Simulation summary

crystal; space group; system; functional; remark; result
Li2AuIn; F-43m; -; r²SCAN+rVV10; -; "density of states within about 0.2 eV of the Fermi level 0.289 states/eV per atom; mean Fermi velocity 11.15 10⁵ m/s"
GaCo2Y3; P4/mmm, tetragonal; -; PBEsol+SOC; -; "density of states within about 0.2 eV of the Fermi level 0.546 states/eV per atom; largest spin moment on one atom 0.755 μB; largest orbital moment on one atom, in size 0.049 μB"
Zr3Al; P-6m2, hexagonal; same cell size and shape as MgZr3; DFT-HSE06; -; "density of states within about 0.2 eV of the Fermi level 0.786 states/eV per atom; mean Fermi velocity 3.432 10⁵ m/s"
Sr2LaNi; P4mm; on the lattice of Ca2LaNi; DFT-HSE06; -; "density of states within about 0.2 eV of the Fermi level 0.760 states/eV per atom; mean Fermi velocity 3.022 10⁵ m/s"
Zr3Mg; I4/mmm, tetragonal; +0.75% (001) biaxial strain; DFT (LDA); doubtful: the average over energy may be far from the value at the Fermi level itself, and can even change the other way; density of states within about 0.2 eV of the Fermi level 0.852 states/eV per atom
Cu2InSb; Pmmm, orthorhombic; -; DFT-r2SCAN; -; "density of states within about 0.2 eV of the Fermi level 0.362 states/eV per atom; mean Fermi velocity 10.76 10⁵ m/s"
SnCuPd2; I4/mmm, tetragonal; -4.5% (010) biaxial strain; DFT (LDA); -; "density of states within about 0.2 eV of the Fermi level 0.332 states/eV per atom; mean Fermi velocity 9.227 10⁵ m/s"
InCo2Cr; Fm-3m, cubic; -; DFT-PBEsol; -; "density of states within about 0.2 eV of the Fermi level 1.133 states/eV per atom; mean Fermi velocity 1.356 10⁵ m/s; spin polarisation near the Fermi level 82.96 %; largest spin moment on one atom 1.735 μB"
Ga2InNAs2; Imm2, orthorhombic; -; LAK; -; density of states within about 0.2 eV of the Fermi level 0.037 states/eV per atom
BeMgAsH; P3m1, trigonal; same cell size and shape as MgBePH; DFT (LDA); -; density of states within about 0.2 eV of the Fermi level 0.081 states/eV per atom
Ni2Nb; Immm, orthorhombic; -; TM; -; "density of states within about 0.2 eV of the Fermi level 0.731 states/eV per atom; mean Fermi velocity 3.775 10⁵ m/s"
CaMgAgY; F-43m; +1.2% uniaxial strain along [110]; DFT-PBEsol; -; "density of states within about 0.2 eV of the Fermi level 0.743 states/eV per atom; mean Fermi velocity 3.977 10⁵ m/s; energy relative to the unstrained cell 0.687 meV/atom; uniaxial stress, positive in tension 0.687 GPa"
InMo; P21/m, monoclinic; -; DFT-HSE06; -; "density of states within about 0.2 eV of the Fermi level 0.530 states/eV per atom; mean Fermi velocity 5.045 10⁵ m/s"
AlInZr2; P4/mmm, tetragonal; -1% (100) biaxial strain; DFT-PBEsol; -; "density of states within about 0.2 eV of the Fermi level 0.689 states/eV per atom; mean Fermi velocity 3.972 10⁵ m/s; energy relative to the unstrained cell 2.245 meV/atom; mean in-plane stress, positive in tension -1.919 GPa"
AlV3; P4/mmm, tetragonal; -; LAK; -; "density of states within about 0.2 eV of the Fermi level 0.674 states/eV per atom; mean Fermi velocity 3.046 10⁵ m/s"
CaCuGa2Si; Imm2; -; mBEEF; -; density of states within about 0.2 eV of the Fermi level 0.195 states/eV per atom
CaPtAu2; P4/mmm; -; WC; -; "density of states within about 0.2 eV of the Fermi level 0.168 states/eV per atom; mean Fermi velocity 8.265 10⁵ m/s"
YGe3; Pm-3m, cubic; -; DFT-HSE06; -; "density of states within about 0.2 eV of the Fermi level 0.394 states/eV per atom; shear modulus (Hill average) 33.97 GPa; Young's modulus (Hill average) 88.76 GPa; elastic constant C11 107.3 GPa; elastic constant C12 61.05 GPa; elastic constant C44 43.95 GPa"
Fe2SrBaS6; Fm-3m, cubic; -; DFT-PBEsol; -; "density of states within about 0.2 eV of the Fermi level 0.785 states/eV per atom; spin polarisation near the Fermi level -36.46 %; shear modulus (Hill average) 24.55 GPa; Young's modulus (Hill average) 66.29 GPa; elastic constant C11 109.6 GPa; elastic constant C12 56.04 GPa"
Ag2CuAu3; C2/m, monoclinic; ε = +3% along [010], all other strain components zero; DFT-r2SCAN; -; "density of states within about 0.2 eV of the Fermi level 0.272 states/eV per atom; energy relative to the unstrained cell 6.455 meV/atom; uniaxial stress, positive in tension 4.081 GPa"
Ni5Sn; Cmmm; -; DFT-r2SCAN; -; "density of states within about 0.2 eV of the Fermi level 0.965 states/eV per atom; spin polarisation near the Fermi level -60.25 %; largest spin moment on one atom 0.509 μB"
LaSc2Ga2; I4/mmm; -; DFT-HSE06; -; "density of states within about 0.2 eV of the Fermi level 0.499 states/eV per atom; shear modulus (Hill average) 40.33 GPa; Young's modulus (Hill average) 100.6 GPa; elastic constant C11 89.45 GPa; elastic constant C12 58.62 GPa; elastic constant C13 40.27 GPa"
Al2Ti6C; P4/mmm, tetragonal; same cell size and shape as Ti6Ga2C; HISS; -; density of states within about 0.2 eV of the Fermi level 0.556 states/eV per atom
orthorhombic CuSrO2; -; -; DFT-HSE06; -; density of states within about 0.2 eV of the Fermi level 0.129 states/eV per atom